Computed values

PET-OMat-S+D3(BJ) (machine-learned potential) gives tetragonal Zn2SeS (No. 115) an excess enthalpy over a mechanical mixture of F-43m ZnS and F-43m ZnSe of 9.429 meV/atom.

MS2 gives cubic Zn4Se3S (No. 215) (remark: doubtful: it includes the strain energy of another functional's geometry) an excess enthalpy over a mechanical mixture of F-43m ZnS and F-43m ZnSe of 5.034 meV/atom.

LDA predicts that cubic Zn4SeS3 (No. 215) has an excess enthalpy over a mechanical mixture of F-43m ZnS and F-43m ZnSe of 8.163 meV/atom.